| crystal | system | theory | remark | result |
|---|---|---|---|---|
| amorphous InGaZnO₄ cooled from the melt at 3 K/ps | 24 In atoms, defect-free, melt-quenched sample 5 | r2SCAN with semicore states | such values missed their lab check, which had only other elements; a learned potential made the glass | ¹¹⁵In C_Q magnitude averaged over all sites 227 MHz; magnitude of the ¹¹⁵In quadrupole coupling constant C_Q averaged over the 14 atoms with 5 O nearest neighbors 243 MHz; magnitude of the ¹¹⁵In quadrupole coupling constant C_Q averaged over the 9 atoms with 6 O nearest neighbors 195 MHz |
| gaseous AlMe2(Me-amd) | name: (N,N'-dimethylacetamidinato)dimethylaluminium | ωB97X-D3(BJ) | - | E_ZPE 5.554 eV |
| tetragonal (P42/nmc) ZrO2 with uncompensated vacancies on 3.12% of the O sites | stress-free, Zr32O62 cell | r2SCAN+rVV10 | not checked against measurements | shortest pseudocubic lattice parameter 5.077 Å; intermediate-length cell edge in the pseudocubic setting 5.077 Å; max(apc, bpc, cpc) 5.190 Å |
| amorphous mixed oxide of indium, gallium and zinc in the atomic proportions 2:2:1 | O atom (bonded to 3 In; 3.36 Å from the defect) at interstitial H (charge +1; as a hydroxyl; nearest metals In at 2.5 Å, In at 2.7 Å, In at 2.7 Å, In at 2.7 Å and Zn at 2.7 Å) | LAK on r2SCAN geometries | such values missed their lab check; a learned potential made the glass; includes a lasting rearrangement of the glass | NQCC C_Q for ¹⁷O 2.76 MHz |
| elementary step NH₃* + Br* → NH₂* + HBr* on hexagonal MoSi₂(101̄1) with Si termination | - | rev-vdW-DF2 | not checked against measurements; the surface itself rearranges | reaction energy with each species adsorbed separately 0.87 eV |
| H–Si(100)(2×1) with one Si–H bond per dimer atom | band of the scissor of CH2 bonded to C and N (mixed with the antisymmetric deformation of CH3 bonded to C; antisymmetric deformation of CH3 bonded to N; 2 modes per cell) at the reacting site after the step Si-H* + Hf(NEtMe)4 → Si-Hf(NEtMe)3* + HNEtMe, A_cell = 1.2 nm² | r2SCAN+rVV10 | not checked against measurements; this method's intensities are noisy on Si and Ge, and weak ones by twofold or more; the product may have lower forms | infrared intensity I⊥ (per cell, field perpendicular to the surface plane) 2.1 km/mol |
| amorphous ternary oxide containing indium and zinc in a mole ratio of 5 to 1 | In atom (bonded to 5 O and 1 H; to 5 O without the defect; 2.16 Å from the defect) at interstitial H (charge -1; as H on metal; nearest metals In at 1.9 Å, In at 2.0 Å, In at 2.2 Å, In at 3.2 Å and Zn at 3.3 Å) | r2SCAN | such values missed their lab check, which had only other elements; a learned potential made the glass; usually not the lowest form at this charge | ¹¹⁵In NMR quadrupolar coupling parameter C_Q 245 MHz; quadrupolar asymmetry 0.32 |
| MoO₂Cl(ads) → MoOCl(ads) + O(ads) on Si-terminated Mo₅Si₃(110) | - | r2SCAN+rVV10//rev-vdW-DF2 | this method puts whole depositions too far uphill | reaction energy with each species adsorbed separately -0.39 eV |
| amorphous mixed oxide of indium, gallium and zinc in the atomic proportions 1:3:6 | Zn atom (bonded to 4 O; 2.40 Å from the defect) at interstitial H (charge -1; as a hydroxyl; nearest metals Zn at 2.4 Å, Zn at 2.4 Å, In at 2.6 Å, Zn at 2.7 Å and Zn at 2.7 Å) | HSE06 on r2SCAN geometries | such values missed their lab check; a learned potential made the glass; metals trap two of the electrons, and in HSE06 such forms are almost never as stable as charge +1 | ⁶⁷Zn C_Q 25.4 MHz |
| amorphous ternary oxide containing gallium and zinc in a mole ratio of 1 to 1 | O atom (bonded to 3 Zn; 3.37 Å from the defect) at an O vacancy (charge +2; the missing O was bonded to 1 Ga and 3 Zn; nearest metals Zn at 2.0 Å, Zn at 2.3 Å, Zn at 2.5 Å, Ga at 3.2 Å and Ga at 3.2 Å) | r2SCAN | such values missed their lab check; a learned potential made the glass; includes a lasting rearrangement of the glass | NQCC C_Q for ¹⁷O 3.99 MHz; quadrupolar asymmetry 0.17 |
| amorphous TiO₂ surface bearing 4.1 OH groups per nm² | tricarbonyl(trimethylenemethane)ruthenium adsorbed on a full inhibitor layer of trimethoxy(propyl)silane (bound by Si(nPr)(OMe)3 + H* → SiC5H13O2* + CH4O; 2.0 per nm²), less one molecule per cell,, slab cell with a surface area of 1.46 nm² | r2SCAN+rVV10 | one patch of a glass that a learned potential made | minimum interatomic distance between O of the adsorbed molecule and Ti of the substrate surface 3.49 Å; height of the precursor Ru atom above the topmost heavy atom of the undisturbed layer 0.1 Å; net Bader charge of the adsorbed molecule -0.02 e |
| the gas-phase dissociation Ge(NMe2) → Ge + NMe2 | - | r2SCAN-D4//ωB97X-D3(BJ) | not checked against measurements; an atom's spin-orbit lowering may be too small | bond dissociation energy at 0 K 3.13 eV |
| gas-phase ion-pair formation e⁻ + B(iPr)Cl2 → B(iPr)Cl⁺ + Cl⁻ + e⁻ | - | PBE0-D3(BJ)//ωB97X-D3(BJ) | not checked against measurements | minimum energy thermochemically required for the reaction at 0 K 8.16 eV |
| antipolar Pbca-ZrO₂ with 12.5% of the host cations replaced by silicon | fully relaxed, single Zr₂₈Si₄O₆₄ SQS | HSE06 on r2SCAN+rVV10 geometries | not checked against measurements | calculated band gap (counting any defect levels) 5.0 eV |
| gaseous W(NH2)2⁻ | quartet, anion of: diamidotungsten | ωB97X-D3(BJ) | - | W–N distance (center to ligand) 2.018 Å; nitrogen–tungsten–nitrogen angle 178 deg |
| two-atom system of uncharged Sc and Ti in free space | lowest-lying state found, measured from the free-atom dissociation limit | scalar-relativistic LDA | not checked against measurements | interatomic potential at 1.1 Å 41.56 eV; interatomic potential at 1.2 Å 24.92 eV; interatomic potential at 1.3 Å 13.92 eV; interatomic potential at 1.4 Å 6.826 eV; interatomic potential at 1.5 Å 2.396 eV; interatomic potential at 1.6 Å -0.231 eV |